## CaPdIn<sub>2</sub>, (001)-oriented slab, slab thickness of about 8 Å
PBEsol results
computed electronic band gap: 0.0 eV

## orthorhombic La<sub>2</sub>NiSb(010) (Pnma, orthorhombic), d<sub>slab</sub> = 6.7 Å
PBEsol results
N(E) within ~0.2 eV of E<sub>F</sub>: 0.918 states/eV per atom

## Cs2GeI4 (I4/mmm), (100) surface, 11.6 Å film
r2SCAN results
ionization energy: 4.8 eV

## orthorhombic La<sub>4</sub>GeP<sub>2</sub>(010) (Cmcm, orthorhombic), d<sub>slab</sub> = 13.7 Å
r2SCAN results
average nearest-neighbour interatomic distance: 2.877 Å
slab thickness d between the centres of the outermost atoms: 12.77 Å
minimum nearest-neighbour distance: 2.712 Å

## monoclinic TaW<sub>2</sub> (C2/m, monoclinic)
optPBE-vdW results
remark: doubtful: it includes the strain energy of another functional's geometry
formation energy per atom: -0.1 eV per atom

## In5Sn (R32), (10-10) surface, 6.6 Å film
HSE06 results
N(E) within ~0.2 eV of E<sub>F</sub>: 0.412 states/eV per atom

## tetragonal ErOs<sub>2</sub>Si<sub>2</sub>(100) (I4/mmm, tetragonal), d<sub>slab</sub> = 4.1 Å
r2SCAN results
remark: doubtful: the cell isn't fully relaxed
N(E) within ~0.2 eV of E<sub>F</sub>: 1.016 states/eV per atom
spin polarisation in the vicinity of the Fermi level: -29.00 %
maximum local spin moment: 2.783 μ_B

## monoclinic WAs<sub>2</sub> (C2/m, monoclinic)
SG4 results
N(E) within ~0.4 eV of E<sub>F</sub>: 0.409 states/eV per atom